Q: What does r²SCAN give for Ga5P3Se3 (space group Pmm2, No. 25)?
A: The formation energy from the elements is -0.60 eV/atom.

Task: estimate the PBEsol+D3(BJ) result for Al4PAsSb2 (space group I-42m, No. 121) (remark: doubtful: it includes the strain energy of another functional's geometry).
Answer: formation energy from the elements -0.19 eV/atom

Task: estimate the r²SCAN+rVV10 result for CaSc2PdPt (space group Cmcm, No. 63).
Answer: formation energy from the elements -0.85 eV/atom

Task: estimate the LDA result for Hf2N2O (space group I4/mmm, No. 139).
Answer: formation energy from the elements -2.53 eV/atom

Q: What does GGA-PBEsol give for Cs4Mg2Pb2As3P (space group Fmm2, No. 42)?
A: The formation energy from the elements is -0.39 eV/atom.

Q: What does LDA give for CaZrPt2Al (space group I-4m2, No. 119) (remark: doubtful: it includes the strain energy of another functional's geometry)?
A: The formation energy from the elements is -0.91 eV/atom.

Q: What does r²SCAN give for Li2In (space group I4/mmm)?
A: The formation energy from the elements is -0.32 eV/atom.

Q: What does GGA-PBEsol give for Hf2RhAu3 (space group P4mm, No. 99)?
A: The formation energy from the elements is -0.70 eV/atom.

Q: What does LDA give for MgCdPd3Si (space group R3m, No. 160) (remark: doubtful: it includes the strain energy of another functional's geometry)?
A: The formation energy from the elements is -0.61 eV/atom.

Q: What does r²SCAN+D3(BJ)-ATM give for CsRbSn2Br6 (space group R32, No. 155)?
A: The formation energy from the elements is -1.50 eV/atom.

Q: What does LDA give for AuNi5Sn2 (space group I4/mmm, No. 139)?
A: The formation energy from the elements is -0.16 eV/atom.

Task: estimate the HSE result for CoNiGeSi3 (space group R3m, No. 160).
Answer: formation energy from the elements -0.30 eV/atom